formula & case & functional & remark & E$_{def}$,surf [eV] & distortion energy of the adsorbate, E$_{dist}$,ads [eV] & interaction energy between the deformed adsorbate and the deformed surface [eV] & nonlocal correlation contribution to the adsorption energy (dispersion) [eV] \\
\hline
MgCp2 adsorbed on GaN(0001), with OH on three in four of the top Ga atoms and H2O on the rest & molecular adsorbate, areal density 0.95 nm⁻² & r²SCAN+rVV10 & partly dissociated, with a bond stretched by over 18%; the gap nearly closes, so it's sensitive to the cell and method; the slab has an unscreened polarization field; the surface is metastable, as it has a lower form; a bond of the surface opens & 1.49 & 3.22 & -5.68 & -0.58 \\